Relaxed structures from a DFT study of CH3C(CH3)N adsorbed on Al/Cu-terminated θ-CuAl2(101)

They can include metastable forms and reference structures, such as a clean host or a free molecule. Learned potentials proposed many of the starting structures, and made any amorphous part.

A slab (Al48C3Cu24H6N), relaxed in rev-vdW-DF2 with the first 30 atoms held:
82
Lattice="12.0884 0 0 -3.0221 11.6434 0 0 0 22.5" pbc="T T F"
Al 3.979 2.763 6
Al 10.023 2.763 6
Al 0.957 6.644 6
Al 7.001 6.644 6
Al -2.065 10.525 6
Al 3.979 10.525 6
Cu 0 1.254 6.348
Cu 6.044 1.254 6.348
Cu 3.022 5.135 6.348
Cu 9.066 5.135 6.348
Cu 0 9.016 6.348
Cu 6.044 9.016 6.348
Al 0.957 3.626 6.696
Al 7.001 3.626 6.696
Al 3.979 7.507 6.696
Al 10.023 7.507 6.696
Al 0.957 11.388 6.696
Al 7.001 11.388 6.696
Al 2.065 1.235 7.896
Al 8.11 1.235 7.896
Al -0.957 5.116 7.896
Al 5.088 5.116 7.896
Al 2.065 8.997 7.896
Al 8.11 8.997 7.896
Cu 3.022 3.607 8.244
Cu 9.066 3.607 8.244
Cu 0 7.488 8.244
Cu 6.044 7.488 8.244
Cu 3.022 11.369 8.244
Cu 9.066 11.369 8.244
Al 5.081 2.075 8.611
Al 11.092 2.073 8.583
Al 2.045 5.96 8.593
Al 8.104 5.979 8.591
Al -0.969 9.838 8.592
Al 5.094 9.856 8.596
Al 6.994 3.614 9.701
Al 3.986 7.455 9.749
Al 0.962 3.557 9.751
Al 10.048 7.439 9.764
Al 0.971 11.319 9.764
Al 7.013 11.334 9.827
Cu 3.016 2.042 10.148
Cu -0.018 5.912 10.145
Cu 6.023 5.936 10.129
Cu 3.016 9.809 10.145
Cu 9.061 9.787 10.139
Cu 9.028 2.043 10.174
Al 1.002 0.458 10.502
Al 7.04 0.493 10.514
Al 3.969 4.397 10.493
Al 10.007 4.359 10.526
Al 7.038 8.229 10.481
Al 0.96 8.254 10.506
Al 11.146 2 11.536
Al 5.072 9.727 11.614
Al 5.057 2.021 11.67
Al 8.024 5.844 11.701
Al 2.009 5.883 11.661
Al -1.001 9.747 11.656
Cu 3.061 0.426 12.039
Cu 0.03 4.295 12.037
Cu 5.988 4.359 12.018
Cu 9.109 8.137 12.031
Cu 3.037 8.197 12.029
Cu 9.169 0.373 12.154
Al 7.722 2.738 12.239
Al 1.687 2.52 12.343
Al 4.677 6.433 12.344
Al 1.66 10.269 12.345
Al -1.364 6.35 12.353
Al 7.734 10.172 12.353
N 8.602 1.719 13.529
C 8.924 1.901 14.76
H 7.935 3.826 14.904
H 6.676 11.555 15.044
C 9.757 0.902 15.511
H 10.814 1.225 15.486
C 8.543 3.145 15.516
H 9.455 3.677 15.84
H 7.987 2.886 16.43
H 9.463 0.844 16.569

A slab (Al48C3Cu24H6N), relaxed in rev-vdW-DF2 with the first 30 atoms held:
82
Lattice="12.0884 0 0 -3.0221 11.6434 0 0 0 22.5" pbc="T T F"
Al 3.979 2.763 6
Al 10.023 2.763 6
Al 0.957 6.644 6
Al 7.001 6.644 6
Al -2.065 10.525 6
Al 3.979 10.525 6
Cu 0 1.254 6.348
Cu 6.044 1.254 6.348
Cu 3.022 5.135 6.348
Cu 9.066 5.135 6.348
Cu 0 9.016 6.348
Cu 6.044 9.016 6.348
Al 0.957 3.626 6.696
Al 7.001 3.626 6.696
Al 3.979 7.507 6.696
Al 10.023 7.507 6.696
Al 0.957 11.388 6.696
Al 7.001 11.388 6.696
Al 2.065 1.235 7.896
Al 8.11 1.235 7.896
Al -0.957 5.116 7.896
Al 5.088 5.116 7.896
Al 2.065 8.997 7.896
Al 8.11 8.997 7.896
Cu 3.022 3.607 8.244
Cu 9.066 3.607 8.244
Cu 0 7.488 8.244
Cu 6.044 7.488 8.244
Cu 3.022 11.369 8.244
Cu 9.066 11.369 8.244
Al 5.093 2.093 8.595
Al 11.119 2.075 8.592
Al 2.058 5.956 8.61
Al 8.069 5.954 8.585
Al -0.978 9.841 8.594
Al 5.082 9.86 8.591
Al 3.971 7.494 9.7
Al 0.965 11.336 9.749
Al 0.971 3.557 9.763
Al 7.011 3.571 9.826
Al 10.027 7.438 9.751
Al 7.025 11.32 9.764
Cu 3.015 2.047 10.145
Cu 9.06 2.025 10.139
Cu -0.007 5.923 10.148
Cu 3.002 9.816 10.129
Cu 9.048 9.793 10.145
Cu 6.005 5.925 10.176
Al 0.96 0.492 10.506
Al 7.04 0.466 10.481
Al 10.066 4.341 10.502
Al 4.016 4.374 10.512
Al 6.985 8.239 10.526
Al 0.946 8.279 10.492
Al 8.121 5.88 11.544
Al 5.072 1.961 11.611
Al 11.086 1.985 11.655
Al 2.033 5.902 11.667
Al 5.002 9.723 11.703
Al -1.014 9.765 11.662
Cu 3.037 0.435 12.029
Cu 9.108 0.375 12.031
Cu 0.038 4.308 12.039
Cu 2.965 8.24 12.017
Cu 9.096 8.176 12.037
Cu 6.142 4.249 12.152
Al 4.698 6.616 12.239
Al 1.66 2.508 12.345
Al -1.335 6.401 12.344
Al 1.655 10.314 12.344
Al 7.736 2.414 12.352
Al 7.701 10.232 12.352
N 5.531 5.565 13.534
C 5.772 5.695 14.79
H 4.798 7.626 14.944
H 6.52 3.691 15.041
C 6.552 4.662 15.552
H 7.609 4.978 15.61
C 5.337 6.904 15.572
H 6.216 7.401 16.016
H 4.688 6.603 16.411
H 6.188 4.561 16.584

A slab (Al48C3Cu24H6N), relaxed in rev-vdW-DF2 with the first 30 atoms held:
82
Lattice="12.0884 0 0 -3.0221 11.6434 0 0 0 22.5" pbc="T T F"
Al 3.979 2.763 6
Al 10.023 2.763 6
Al 0.957 6.644 6
Al 7.001 6.644 6
Al -2.065 10.525 6
Al 3.979 10.525 6
Cu 0 1.254 6.348
Cu 6.044 1.254 6.348
Cu 3.022 5.135 6.348
Cu 9.066 5.135 6.348
Cu 0 9.016 6.348
Cu 6.044 9.016 6.348
Al 0.957 3.626 6.696
Al 7.001 3.626 6.696
Al 3.979 7.507 6.696
Al 10.023 7.507 6.696
Al 0.957 11.388 6.696
Al 7.001 11.388 6.696
Al 2.065 1.235 7.896
Al 8.11 1.235 7.896
Al -0.957 5.116 7.896
Al 5.088 5.116 7.896
Al 2.065 8.997 7.896
Al 8.11 8.997 7.896
Cu 3.022 3.607 8.244
Cu 9.066 3.607 8.244
Cu 0 7.488 8.244
Cu 6.044 7.488 8.244
Cu 3.022 11.369 8.244
Cu 9.066 11.369 8.244
Al 5.046 2.072 8.587
Al 11.123 2.074 8.61
Al 2.06 5.978 8.592
Al 8.089 5.96 8.594
Al 5.075 9.838 8.592
Al -0.951 9.855 8.595
Al 0.948 3.612 9.7
Al 10.031 7.455 9.749
Al 7.004 3.557 9.751
Al 4.003 7.439 9.763
Al 0.966 11.334 9.826
Al 7.014 11.319 9.763
Cu 9.058 2.042 10.147
Cu -0.019 5.934 10.129
Cu 6.026 5.912 10.145
Cu 3.016 9.788 10.139
Cu 9.059 9.809 10.144
Cu 2.982 2.044 10.179
Al 0.992 0.493 10.509
Al 7.042 0.461 10.502
Al 3.963 4.358 10.527
Al 10.012 4.398 10.492
Al 0.998 8.226 10.481
Al 7.004 8.255 10.507
Al 5.096 1.996 11.551
Al -0.972 9.721 11.608
Al 11.099 2.021 11.664
Al 1.98 5.841 11.705
Al 8.053 5.884 11.662
Al 5.042 9.748 11.655
Cu 9.104 0.427 12.038
Cu 6.075 4.295 12.036
Cu -0.056 4.358 12.018
Cu 3.064 8.138 12.031
Cu 9.081 8.197 12.03
Cu 3.114 0.364 12.151
Al 1.68 2.737 12.242
Al 7.731 2.521 12.344
Al -1.367 6.433 12.345
Al 7.705 10.271 12.345
Al 4.68 6.352 12.352
Al 1.695 10.18 12.351
N 2.458 1.648 13.541
C 2.613 1.718 14.814
H 1.658 3.657 14.988
H 0.302 11.339 15.022
C 3.325 0.64 15.581
C 2.128 2.893 15.62
H 4.376 0.94 15.737
H 2.971 3.347 16.169
H 1.403 2.558 16.38
H 2.88 0.493 16.576

A slab (Al48C3Cu24H6N), relaxed in rev-vdW-DF2 with the first 30 atoms held:
82
Lattice="12.0884 0 0 -3.0221 11.6434 0 0 0 22.5" pbc="T T F"
Al 3.979 2.763 6
Al 10.023 2.763 6
Al 0.957 6.644 6
Al 7.001 6.644 6
Al -2.065 10.525 6
Al 3.979 10.525 6
Cu 0 1.254 6.348
Cu 6.044 1.254 6.348
Cu 3.022 5.135 6.348
Cu 9.066 5.135 6.348
Cu 0 9.016 6.348
Cu 6.044 9.016 6.348
Al 0.957 3.626 6.696
Al 7.001 3.626 6.696
Al 3.979 7.507 6.696
Al 10.023 7.507 6.696
Al 0.957 11.388 6.696
Al 7.001 11.388 6.696
Al 2.065 1.235 7.896
Al 8.11 1.235 7.896
Al -0.957 5.116 7.896
Al 5.088 5.116 7.896
Al 2.065 8.997 7.896
Al 8.11 8.997 7.896
Cu 3.022 3.607 8.244
Cu 9.066 3.607 8.244
Cu 0 7.488 8.244
Cu 6.044 7.488 8.244
Cu 3.022 11.369 8.244
Cu 9.066 11.369 8.244
Al 5.058 2.079 8.582
Al 11.113 2.088 8.591
Al 2.031 5.946 8.615
Al 8.089 5.967 8.587
Al -0.973 9.848 8.583
Al 5.079 9.845 8.595
Al 7.017 3.565 9.697
Al 3.96 7.455 9.72
Al 10.027 7.456 9.748
Al 0.95 3.567 9.769
Al 0.965 11.327 9.752
Al 7.015 11.341 9.75
Cu 2.993 2.042 10.138
Cu 3.016 9.806 10.139
Cu 9.059 9.815 10.138
Cu 9.05 2.052 10.153
Cu -0.051 5.926 10.166
Cu 6.048 5.935 10.182
Al 0.952 0.503 10.508
Al 7.02 0.487 10.491
Al 3.948 4.419 10.526
Al 0.995 8.254 10.512
Al 7.052 8.252 10.473
Al 9.884 4.434 10.585
Al 5.015 1.92 11.642
Al 11.082 2.014 11.639
Al -0.967 9.764 11.632
Al 2.056 5.921 11.699
Al 5.036 9.775 11.675
Cu 6.023 4.164 11.892
Cu 3.02 0.426 12.036
Cu 9.093 0.412 12.027
Cu -0.004 4.327 12.04
Al 7.897 6.006 12.025
Cu 3.059 8.203 12.048
Cu 9.127 8.244 12.027
Al 1.659 2.54 12.34
Al 7.718 2.491 12.339
Al -1.391 6.424 12.348
Al 5.143 6.983 12.284
Al 1.692 10.311 12.344
Al 7.749 10.316 12.342
N 6.556 6.359 13.452
C 6.564 6.12 14.727
H 8.689 5.92 14.992
H 7.78 4.401 15.067
H 4.557 6.869 15.052
C 7.754 5.468 15.363
C 5.393 6.424 15.61
H 5.046 5.501 16.104
H 5.696 7.114 16.415
H 7.728 5.521 16.459

A slab (Al48C3Cu24H6N), relaxed in rev-vdW-DF2 with the first 30 atoms held:
82
Lattice="12.0884 0 0 -3.0221 11.6434 0 0 0 22.5" pbc="T T F"
Al 3.979 2.763 6
Al 10.023 2.763 6
Al 0.957 6.644 6
Al 7.001 6.644 6
Al -2.065 10.525 6
Al 3.979 10.525 6
Cu 0 1.254 6.348
Cu 6.044 1.254 6.348
Cu 3.022 5.135 6.348
Cu 9.066 5.135 6.348
Cu 0 9.016 6.348
Cu 6.044 9.016 6.348
Al 0.957 3.626 6.696
Al 7.001 3.626 6.696
Al 3.979 7.507 6.696
Al 10.023 7.507 6.696
Al 0.957 11.388 6.696
Al 7.001 11.388 6.696
Al 2.065 1.235 7.896
Al 8.11 1.235 7.896
Al -0.957 5.116 7.896
Al 5.088 5.116 7.896
Al 2.065 8.997 7.896
Al 8.11 8.997 7.896
Cu 3.022 3.607 8.244
Cu 9.066 3.607 8.244
Cu 0 7.488 8.244
Cu 6.044 7.488 8.244
Cu 3.022 11.369 8.244
Cu 9.066 11.369 8.244
Al 5.059 2.081 8.593
Al 11.139 2.085 8.64
Al 2.046 5.97 8.581
Al 8.096 5.973 8.585
Al 5.06 9.842 8.589
Al -0.977 9.852 8.586
Al 3.984 7.463 9.724
Al 6.998 11.326 9.742
Al 0.982 3.608 9.789
Al 7.009 3.566 9.751
Al 10.043 7.451 9.759
Al 0.958 11.331 9.764
Cu 6.033 5.926 10.123
Cu 9.041 9.801 10.135
Cu 9.049 2.039 10.153
Cu 3.004 2.064 10.162
Cu 0.019 5.927 10.206
Cu 2.988 9.792 10.159
Al 0.958 0.49 10.5
Al 6.991 0.482 10.514
Al 3.972 4.428 10.476
Al 9.926 4.422 10.464
Al 0.96 8.223 10.543
Al 6.981 8.282 10.495
Al -1.014 9.769 11.642
Al 11.098 1.936 11.694
Al 5.035 2.002 11.659
Al 8.014 5.925 11.678
Al 5.027 9.751 11.659
Al 2.034 5.777 11.836
Cu 9.059 0.42 12.033
Cu 3.013 0.457 12.043
Cu -0.242 4.257 11.995
Cu 6.051 4.311 12.021
Cu 3.02 8.15 12.038
Cu 9.051 8.217 12.028
Al 7.695 2.52 12.338
Al 1.76 2.673 12.288
Al -1.419 6.429 12.336
Al 4.773 6.482 12.278
Al 1.633 10.278 12.335
Al 7.723 10.33 12.327
N 1.965 4.378 13.248
C 2.012 4.525 14.539
H 1.528 6.637 14.494
H 2.462 2.439 14.931
C 1.876 5.866 15.195
C 2.18 3.358 15.466
H 2.852 6.188 15.599
H 1.235 3.174 16.008
H 1.181 5.808 16.048
H 2.946 3.573 16.229
